Calculated properties

- Sc2NbVO8 [#38]: r2SCAN meta-GGA onset of strong absorption (10 per μm) 4.117 eV, reflectance at 589 nm 13.92 %, refractive index at 589 nm 2.190, extinction coefficient at 589 nm 0.000, refractive index at 193 nm 2.166, extinction coefficient at 193 nm 1.181
- MgAs4 [P21/c]: r2SCAN+rVV10 onset of strong absorption (10 per μm) 1.868 eV, reflectance at 589 nm 38.46 %, refractive index at 589 nm 4.142, extinction coefficient at 589 nm 0.694, refractive index at 193 nm 1.535, extinction coefficient at 193 nm 2.513
- ZrMoWO8 [#9]: HSE06 hybrid DFT onset of strong absorption (10 per μm) 4.839 eV, reflectance at 589 nm 14.12 %, refractive index at 589 nm 2.204, extinction coefficient at 589 nm 0.000, refractive index at 193 nm 2.583, extinction coefficient at 193 nm 1.184
- ordered NaSbSe0.5S1.5 [#6]: LAK onset of strong absorption (10 per μm) 2.375 eV, reflectance at 589 nm 32.04 %, refractive index at 589 nm 3.600, extinction coefficient at 589 nm 0.172, refractive index at 193 nm 1.323, extinction coefficient at 193 nm 1.970
- NaTePO5 [#2]: LC-ωPBE onset of strong absorption (10 per μm) 10.55 eV, reflectance at 589 nm 5.036 %, refractive index at 589 nm 1.579, extinction coefficient at 589 nm 0.000, refractive index at 193 nm 1.669, extinction coefficient at 193 nm 0.000
- RbAlS2 [#15]: HSE12s onset of strong absorption (10 per μm) 5.381 eV, reflectance at 589 nm 10.07 %, refractive index at 589 nm 1.929, extinction coefficient at 589 nm 0.000, refractive index at 193 nm 2.824, extinction coefficient at 193 nm 0.800
- tellurium dioxide (TeO2) [#26]: evGW@r2SCAN onset of strong absorption (10 per μm) 5.412 eV, reflectance at 589 nm 12.71 %, refractive index at 589 nm 2.108, extinction coefficient at 589 nm 0.000, refractive index at 193 nm 2.879, extinction coefficient at 193 nm 1.059; vs expt.: TeO2 (phase not stated): refractive index = 2.26 (at 633 nm, circularly polarised light)
- Cd2TiO4 [#95]: HLE17 onset of strong absorption (10 per μm) 3.235 eV, reflectance at 589 nm 16.11 %, refractive index at 589 nm 2.341, extinction coefficient at 589 nm 0.000, refractive index at 193 nm 1.884, extinction coefficient at 193 nm 1.446